Formula; Space group; Case; Method; Remark; Magnetization M [μB per atom]
MnCo3Pt2Ni2; P-4m2; at 12 GPa; MS-B86bl; -; 1.39
RuAgF6; P-31c; at 20 GPa; LMBJ; -; 0.38
K2MnGeF6; R-3; spins up-up-down; LDA; -; 0.17
In₂Ti₆C; Fm3̄m, #225; -; LAK; -; 0.65
CePd2Al3In5; Cm; +1.5% biaxial strain in the (100) plane; r2SCAN; -; 0.10
Fe₄ReV₅; P4/mmm, #123; -; rVV10; -; 0.32
Mn3Sn; P63/mmc; at 4 GPa; LDA; -; 1.06
Ni₂Pd₅Sb; I4/mmm, #139; -; OFR2; -; 0.19
Ni₇CoSi₂; I4/mmm, #139; -; PBEsol; not the ground state; 0.31
Pu₂O₂Se; P3̄m1, #164; -; PBEsol+U+SOC; -; 1.86
RhVTe; F4̄3m, #216; -; PBEsol+SOC; -; 0.67
Fe4Ir3Ni; I4/mmm; -; r2SCAN; not the ground state; 1.58